Computed values

rhombohedral RbK2Cu3P2 (space group #166), +2.25% strain along [11-20], no Poisson relaxation | r2SCAN meta-GGA (remark: doubtful) | electron effective mass m* 0.42 m_e
B2S3 (space group P3121) | r2SCAN+rVV10 | electron effective mass m* 1.61 m_e
C8H8O2Se2 (space group P-1) | r2SCAN meta-GGA | electron effective mass m* 3.15 m_e
cubic SiBr4 (tetrabromosilane) (space group #217), P = 1 GPa | r2SCAN meta-GGA | electron effective mass m* 1.06 m_e
CsCdIrCl6 (space group P312) | GGA-PBEsol (remark: doubtful) | electron effective mass m* 3.01 m_e
tetragonal NaLiMoO4 (space group #82) | LAK | electron effective mass m* 2.18 m_e
monoclinic Ba2BiTaO6 (space group #12), -4.5% strain along [010], no Poisson relaxation | GGA-PBEsol | electron effective mass m* 0.46 m_e
CS2 (space group Cmce) | r2SCAN+D3(BJ) (remark: doubtful) | electron effective mass m* 1.54 m_e